PBE predicts that wurtzite copper(I) chloride (uniaxial strain ∥ [1-100]: -1.6%) has a lowest optical phonon at the zone centre (negative if imaginary) of 35.61 cm⁻¹.
PBEsol gives BeTeO4 [I-4, #82] ([100]–[001] shear strain: +1.8%) a lowest optical phonon at the zone centre (negative if imaginary) of 150.5 cm⁻¹, a mean electronic relative permittivity of 3.128 and a long-wavelength refractive index (mean over directions) of 1.769.
rev-vdW-DF2 predicts that δ′-Al3Li [Pm-3m, #221] ([001]–[110] shear strain: +6.75%) has a lowest optical phonon at the zone centre (negative if imaginary) of 184.4 cm⁻¹.
PBEsol+D3 predicts that wurtzite gallium arsenide [P6_3mc, #186] (under biaxial strain of -1.5% in the (0001) plane) has a lowest optical phonon at the zone centre (negative if imaginary) of 49.41 cm⁻¹.
SevenNet-l3i5 (machine-learned potential) gives hexagonal Na3Bi [P63/mmc] a lowest optical phonon at the zone centre (negative if imaginary) of 29.39 cm⁻¹.
PBE predicts that ordered GaP0.5As0.5 [P-4m2, #115] (lattice parameters set to In2PAs values) has a lowest optical phonon at the zone centre (negative if imaginary) of 90.22 cm⁻¹.
PBEsol predicts that Si5C3 [P-43m] (on the lattice of Ge5C3) has a lowest optical phonon at the zone centre (negative if imaginary) of 246.4 cm⁻¹.
PET-MAD-S 1.6+D3(BJ) (machine-learned potential) predicts that Li2CuSb [F-43m] has a lowest optical phonon at the zone centre (negative if imaginary) of 135.9 cm⁻¹.
PBE predicts that TiSiO4 [Cmmm] has a lowest optical phonon at the zone centre (negative if imaginary) of 25.69 cm⁻¹.
PBE+D3(BJ) predicts that ordered AuCl0.5I0.5 [P4mm, #99] has a lowest optical phonon at the zone centre (negative if imaginary) of -96.02 cm⁻¹.
PET-MAD-S 1.6+D3(BJ) (machine-learned potential) predicts that ordered GaTe0.25Se0.25S0.5 [P3m1, #156] has a lowest optical phonon at the zone centre (negative if imaginary) of 20.12 cm⁻¹.
LDA predicts that C [Fd-3m] (+1% biaxial strain in the (001) plane) has a lowest optical phonon at the zone centre (negative if imaginary) of 1312 cm⁻¹.
PBEsol gives Ni3Rb2S4 [Fmmm, #69] a lowest optical phonon at the zone centre (negative if imaginary) of 67.86 cm⁻¹.
PBE predicts that a two-dimensional structure of ordered W0.5Mo0.5S2 has a lowest optical phonon at the zone centre (negative if imaginary) of 141.3 cm⁻¹.
MACE-MPA-0 (machine-learned potential) gives a two-dimensional structure of chromium(III) oxychloride a lowest optical phonon at the zone centre (negative if imaginary) of 86.11 cm⁻¹.
PBE predicts that L10 PdPt [P4/mmm, #123] (under biaxial strain of -0.75% in the (001) plane) has a lowest optical phonon at the zone centre (negative if imaginary) of 138.1 cm⁻¹.
PET-OMAD-S (machine-learned potential) gives niobium phosphide [I4_1md, #109] (under biaxial strain of -0.8% in the (001) plane) a lowest optical phonon at the zone centre (negative if imaginary) of 171.3 cm⁻¹.
MACE-MPA-0 (machine-learned potential) gives Pb3SeTe2 [P-3m1, #164] a lowest optical phonon at the zone centre (negative if imaginary) of 31.87 cm⁻¹.
GFN1-xTB (tight binding) gives Si3Ge5 [P-43m] (+1% biaxial strain in the (001) plane, other dimensions held) a lowest optical phonon at the zone centre (negative if imaginary) of 73.54 cm⁻¹.
PET-OMat-S (machine-learned potential) gives V4Pb3Ba3S16 [C2/m, #12] a lowest optical phonon at the zone centre (negative if imaginary) of -52.41 cm⁻¹.
PBEsol gives ZnAc2Ge [Fm-3m, #225] a lowest optical phonon at the zone centre (negative if imaginary) of 93.52 cm⁻¹.
PBEsol predicts that ordered Hf0.5Zr0.5O2 [I4_1/a, #88] has a lowest optical phonon at the zone centre (negative if imaginary) of 85.54 cm⁻¹, a mean electronic relative permittivity of 5.365, a long-wavelength refractive index (mean over directions) of 2.316 and a birefringence (extraordinary less ordinary index) of -0.115.
PBE+D3(BJ) gives β-GaS [P63/mmc] (-0.75% biaxial strain in the (0001) plane) a lowest optical phonon at the zone centre (negative if imaginary) of 15.28 cm⁻¹.
MACE-MPA-0+D3(BJ) (machine-learned potential) gives ordered K0.5Rb0.5AuO2 [Amm2, #38] (remark: doubtful: it relaxed to a cell whose proportions differ from the given one's by over 8%) a lowest optical phonon at the zone centre (negative if imaginary) of 64.06 cm⁻¹.
MACE-MPA-0 (machine-learned potential) predicts that GaPdCo6N2 [P4/mmm, #123] has a lowest optical phonon at the zone centre (negative if imaginary) of 74.63 cm⁻¹.
PET-OMat-S (machine-learned potential) predicts that L10 FePt [P4/mmm] (+0.5% biaxial strain in the (001) plane) has a lowest optical phonon at the zone centre (negative if imaginary) of 182.9 cm⁻¹.
MACE-MPA-0 (machine-learned potential) gives ordered Rb1.5K1.5AgO [Pmmm, #47] a lowest optical phonon at the zone centre (negative if imaginary) of 32.09 cm⁻¹.
PBE predicts that cubic perovskite barium titanate has a lowest optical phonon at the zone centre (negative if imaginary) of -238.1 cm⁻¹.
LDA gives a sheet of GeSSe (+2.4% uniaxial strain in its plane, at right angles to a shortest lattice vector, other dimensions held) a lowest optical phonon at the zone centre (negative if imaginary) of 128.3 cm⁻¹.
GFN1-xTB (tight binding) gives rock-salt InAs [Fm-3m] (+1.6% biaxial strain in the (111) plane) a lowest optical phonon at the zone centre (negative if imaginary) of 201.3 cm⁻¹.
MACE-MPA-0 (machine-learned potential) predicts that ordered Hf0.5Ti0.5N [P3m1, #156] has a lowest optical phonon at the zone centre (negative if imaginary) of 66.35 cm⁻¹.
LDA predicts that B2NP [R3m, #160] has a lowest optical phonon at the zone centre (negative if imaginary) of 293.5 cm⁻¹.